| Compound | Symmetry | System | Functional | Remark | Result | measured |
|---|---|---|---|---|---|---|
| ZrNbMoN3 | P-3m1 | In substituting for Mo, 1 in 8 | PBEsol | - | density of states within about 0.4 eV of the Fermi level 0.399 states/eV per atom | - |
| Pb₇S₅Se₂ | P-1 | - | PBEsol | doubtful: it relaxed to a cell whose proportions differ from the given one's by over 8% | elastic Debye temperature 222.5 K | - |
| GaNi₁₄Ta | P4/mmm | neutral missing Ni atom (site 1 of 5), 32-atom cell | PBEsol | - | density of states within about 0.4 eV of the Fermi level 1.264 states/eV per atom; spin polarisation near the Fermi level -39.24 %; net spin moment of the cell 9.502 μB; largest spin moment on one atom 0.767 μB | - |
| PS₃Sn | - | Tl incorporated on the Sn sublattice in a sheet, 16.7% Tl | PBEsol | - | height between the outermost atoms 3.714 Å; mean distance from the doped site to its 6 nearest neighbours 3.251 Å; change in area per atom 3.459 % | - |
| thortveitite-type Ge₂In₂O₇ | C2/m | Si incorporated on the Ge sublattice, 16.7% Si | GW (G0W0@PBEsol) | - | theoretical widest gap near the Fermi level 3.949 eV; theoretical gap between filled and empty levels 3.949 eV | undoped Ge2In2O7 (C2/m): band gap 4.43 eV |
| H2Al2TeSeO10 | C2 | - | PBEsol | - | volume 11.0 Å³/atom | - |
| As₃In₅P₂ | C2 | (100) surface plane, 9.5 Å film | HISS | - | ionization energy 5.00 eV | - |
| Al₄BaGa₃ | P4/mmm | neutral H interstitial, 32-atom cell, from the pure elements | PET-OMat-S (machine-learned potential) | - | defect formation energy 0.60 eV | - |
| K4Pd2TeSe3 | Cm | - | PBEsol | - | mean electron mass 0.57 m_e | - |
| BaVO2H | P4/mmm | neutral O interstitial, 30-atom cell | PBEsol | - | density of states within about 0.4 eV of the Fermi level 0.431 states/eV per atom; spin polarisation near the Fermi level 50.18 %; net spin moment of the cell 11.15 μB; largest spin moment on one atom 1.496 μB | - |
| As₄Ga₂In₃Sb | R3m | (11-20) surface plane, 4.2 Å film | r2SCAN | - | surface energy 0.40 J/m2 | - |
| α-FeMoO₄ | C2/m | - | OFR2 | - | density of states within about 0.4 eV of the Fermi level 0.317 states/eV per atom; spin polarisation near the Fermi level -99.86 %; largest spin moment on one atom 3.604 μB | - |
| AlRuU | P-62m | neutral Al antisite on the Ru site (next to 6 Al and 3 U), 27-atom cell | PBEsol | - | mean outward shift of the defect site's first shell of neighbours 0.068 Å; largest shift of a host atom 0.107 Å | - |
| Cs2Hg3Ge2S8 | P-1 | neutral Ge vacancy, 30-atom cell | RS-DDH | - | theoretical widest gap near the Fermi level 2.792 eV; theoretical gap between filled and empty levels 2.792 eV | - |
| Cl₆Cs₂Se | Fm-3m | neutral native Cs interstitial, 36-atom cell, from the pure elements | HSE06 | doubtful: it includes the strain energy of another functional's geometry | defect formation energy -0.66 eV | - |
| S₄Sc₃ | Cmmm | Bi incorporated on the Sc sublattice (site 2 of 2), 1 in 12 | MACE-MPA-0 (machine-learned potential) | - | substitution energy 4.67 eV | - |
| InTaOBr4 | C2 | sheet, 2 layers | rVV10 | - | ionization energy 6.18 eV | - |
| BaO₆Ta₂ | P-31m | Ru incorporated on the Ta sublattice, 25% Ru | LDA | doubtful | theoretical widest gap near the Fermi level 1.432 eV | undoped BaO6Ta2 (orthorhombic): band gap 4.1 eV |
| Mn | I-43m | substitutional Cu (site 1 of 4), 1 in 29 | PBEsol | - | lattice constant a 8.498 Å; mean distance from the doped site to its 16 nearest neighbours 2.644 Å; change in volume per atom 0.418 % | - |
| Mn₄VZr | F-43m | - | PBEsol | - | density of states within about 0.4 eV of the Fermi level 1.459 states/eV per atom; spin polarisation near the Fermi level 7.26 %; largest spin moment on one atom 0.581 μB | - |
| CuMgY | C2/m | Sn incorporated on the Mg sublattice, 1 in 12 | r2SCAN | - | substitution energy -1.10 eV | - |
| SiTaTe | P4/nmm | sheet, 3 layers | r2SCAN+rVV10 | - | density of states within about 0.2 eV of the Fermi level 0.397 states/eV per atom | - |
| AlBiNi₂Ti₂ | I-42d | (110) surface plane, 10.3 Å film | LDA | doubtful: it includes the strain energy of another functional's geometry | surface energy 1.96 J/m2 | - |
| GeNi₃Si | P-6m2 | (11-20) surface plane, 7.6 Å film | HSE06 | doubtful: it includes the strain energy of another functional's geometry | surface energy 1.68 J/m2 | - |
| MnNi5Zn6 | Immm | (001) surface, 11.3 Å film | PBEsol | - | mean distance to the nearest neighbour 2.449 Å; distance between the film's outermost nuclei 9.643 Å; shortest distance between two atoms 2.395 Å | - |
| GaInP₂ | Cmmm | - | PBEsol | - | shear modulus (Hill average) 29.77 GPa; Young's modulus (Hill average) 78.00 GPa; Poisson's ratio (Hill average) 0.310; Vickers hardness (empirical estimate) 4.495 GPa; longitudinal speed of sound in a polycrystal 5.018 km/s; transverse speed of sound in a polycrystal 2.633 km/s | - |
| Sb₃Sr₄ | I-43d | neutral Sb antisite on the Sr site, 28-atom cell | r2SCAN | - | density of states within about 0.4 eV of the Fermi level 0.583 states/eV per atom | - |
| NbV₄W₅ | P4/mmm | (110) surface plane, 6.5 Å film | LDA | doubtful | density of states within about 0.2 eV of the Fermi level 1.093 states/eV per atom | - |
| chalcopyrite As₂GeMg | - | Se incorporated on the Mg sublattice, 1 in 10 | HISS | - | theoretical widest gap near the Fermi level 1.662 eV; theoretical gap between filled and empty levels 1.662 eV | - |
| Al₃Nb₂ | C2/m | (110) surface plane, 9.7 Å film | r2SCAN | - | mean distance to the nearest neighbour 2.679 Å; distance between the film's outermost nuclei 8.751 Å; shortest distance between two atoms 2.575 Å | - |
| Mn₄Nb₅W | P4/mmm | - | PBEsol | - | lattice constant a 3.066 Å; lattice constant c 15.38 Å; density 9.968 g/cm³; mean distance to the nearest neighbour 2.649 Å; shortest distance between two atoms 2.637 Å | - |
| K₈LiNa₃P₄ | Imm2 | - | PBEsol | - | theoretical band gap 0.46 eV | - |